Calculated properties

Q: What does r2SCAN give for the Sr-Au-Ga compound SrAu4Ga4 (space group P4_2/nmc, no. 137)?
A: The real dielectric function ε_1(633 nm) is -13 and the ε_2 at 633 nm is 21.

Q: What does r2SCAN give for the Ta-W-Pt compound Ta4W3Pt (space group Pmmm, no. 47)?
A: The real dielectric function ε_1(633 nm) is -7.3 and the ε_2 at 633 nm is 32.

Q: What does r2SCAN give for the Ce-Pu-Al compound CePuAl4 (space group F-43m, no. 216)?
A: The real dielectric function ε_1(633 nm) is -0.54 and the ε_2 at 633 nm is 23.

Q: What does r2SCAN give for CoPdSn4 (space group R-3m)?
A: The real dielectric function ε_1(633 nm) is -5.6 and the ε_2 at 633 nm is 24.

Task: estimate the r2SCAN result for TiVMo2 (space group F-43m).
Answer: real dielectric function ε_1(633 nm) 1.7 and ε_2 at 633 nm 27

Task: estimate the r²SCAN+rVV10 result for the La-Au-Bi compound La2Au2Bi (space group P4/mbm, no. 127).
Answer: real dielectric function ε_1(633 nm) -4.2 and ε_2 at 633 nm 18

Task: estimate the r2SCAN result for ScAuZn4 (space group P6/mmm).
Answer: real dielectric function ε_1(633 nm) -7.1 and ε_2 at 633 nm 17

Task: estimate the r2SCAN result for calcium nickel germanide (Ca3Ni2Ge7) (space group Cmmm, no. 65).
Answer: real dielectric function ε_1(633 nm) -6.1 and ε_2 at 633 nm 16

Q: What does r2SCAN give for strontium iridium platinum germanide (Sr2IrPt3Ge4) (space group P-4m2, no. 115)?
A: The real dielectric function ε_1(633 nm) is -7.5 and the ε_2 at 633 nm is 17.

Q: What does r2SCAN give for the Y-Pt-Cu-Al compound YPtCuAl2 (space group I4mm, no. 107)?
A: The real dielectric function ε_1(633 nm) is -9.8 and the ε_2 at 633 nm is 11.

Task: estimate the r2SCAN result for CuAu5Bi (space group P4/mmm).
Answer: real dielectric function ε_1(633 nm) -13 and ε_2 at 633 nm 14

Task: estimate the r2SCAN result for the Ag-Zn-Ga compound Ag6ZnGa8 (space group R-3, no. 148).
Answer: real dielectric function ε_1(633 nm) -19 and ε_2 at 633 nm 30

Task: estimate the r2SCAN result for Ge3 Pd4 Si1 (space group Pm, no. 6).
Answer: real dielectric function ε_1(633 nm) 2.8 and ε_2 at 633 nm 21

Task: estimate the r2SCAN result for Y6Rh5Pt (space group Cmmm).
Answer: real dielectric function ε_1(633 nm) -5.7 and ε_2 at 633 nm 9.1

Q: What does r2SCAN give for B2 C1 Lu1 (space group Pbam, no. 55)?
A: The real dielectric function ε_1(633 nm) is -0.30 and the ε_2 at 633 nm is 9.1.

Q: What does r2SCAN give for WPt (space group Pmma)?
A: The real dielectric function ε_1(633 nm) is 5.6 and the ε_2 at 633 nm is 25.

Q: What does r2SCAN give for the Zr-Ta-Pd compound ZrTaPd4 (space group Cmmm, no. 65)?
A: The real dielectric function ε_1(633 nm) is 14 and the ε_2 at 633 nm is 11.

Q: What does r2SCAN give for the Ca-Pt-Sn compound CaPtSn (space group Pnma, no. 62)?
A: The real dielectric function ε_1(633 nm) is -4.0 and the ε_2 at 633 nm is 12.

Task: estimate the r2SCAN result for the Sc-Ag-Ga compound ScAgGa2 (space group Pnma, no. 62).
Answer: real dielectric function ε_1(633 nm) 4.9 and ε_2 at 633 nm 31

Q: What does r2SCAN give for the Y-Ir-Sn compound Y2IrSn4 (space group Amm2, no. 38)?
A: The real dielectric function ε_1(633 nm) is 6.7 and the ε_2 at 633 nm is 20.

Task: estimate the r2SCAN result for the Tm-Pt compound Tm3Pt4 (space group R-3, no. 148).
Answer: real dielectric function ε_1(633 nm) -1.8 and ε_2 at 633 nm 19

Q: What does r2SCAN give for calcium ruthenium gallium phosphide (CaRu2GaP) (space group I4mm, no. 107)?
A: The real dielectric function ε_1(633 nm) is 4.5 and the ε_2 at 633 nm is 15.

Q: What does r2SCAN give for lanthanum magnesium gold germanide (La2MgAu4Ge3) (space group P-4m2, no. 115)?
A: The real dielectric function ε_1(633 nm) is 1.3 and the ε_2 at 633 nm is 19.

Q: What does r2SCAN give for MgPd5P2 (space group Immm)?
A: The real dielectric function ε_1(633 nm) is -4.9 and the ε_2 at 633 nm is 15.